Task: estimate the r2SCAN result for Fe₅P₄O₁₆ in P-1.
Answer: bulk modulus 92 GPa

Q: What does LDA give for SnCuLa in P6₃/mmc?
A: The bulk modulus is 80 GPa.

Task: estimate the r2SCAN result for Ba2Cu2CoO2S2 in I4/mmm.
Answer: bulk modulus 85 GPa

Task: estimate the r2SCAN+rVV10 result for MoHg8As7P8 in P1.
Answer: bulk modulus 31 GPa

Q: What does r2SCAN+rVV10 give for Cd₂Ca₂Te₃Se in C2?
A: The bulk modulus is 35 GPa.

Task: estimate the r2SCAN result for Ir₂Ni₃ in I4/mmm.
Answer: bulk modulus 264 GPa

Task: estimate the r2SCAN+rVV10 result for TiCu₃S₄ in I-42m.
Answer: bulk modulus 89 GPa

Task: estimate the r2SCAN+U result for WFeSr₂O₆ in P2₁/c.
Answer: bulk modulus 143 GPa

Task: estimate the r2SCAN result for IrLaGeO in P4/nmm.
Answer: bulk modulus 101 GPa

Task: estimate the r2SCAN result for W₆Ti₇O₃₀ in P3.
Answer: bulk modulus 91 GPa

Task: estimate the r2SCAN result for RhIn2 in P4/mmm.
Answer: bulk modulus 109 GPa

Task: estimate the r2SCAN result for NaCeSe2 in R-3m.
Answer: bulk modulus 37 GPa